Computed values

DFT-LDA predicts that H-phase Ti2AlC (+2% biaxial strain in the (0001) plane) has a V/N of 13.7 Å3/atom.
r²SCAN gives rock-salt YAs in Fm-3m (-4.5% biaxial strain in the (001) plane) (remark: doubtful) a basal-plane Drude plasma energy ħω_p of 2.370 eV.
GGA-PBEsol gives antifluorite Na2Se (+3% uniaxial strain along [001]) (remark: without LO-TO splitting) a highest-frequency Γ mode without LO–TO splitting of 177 cm⁻¹.
PET-OMAD-S (machine-learned potential) gives ordered Sn0.625Si0.375 in No. 215 an E_f of 0.13 eV atom⁻¹.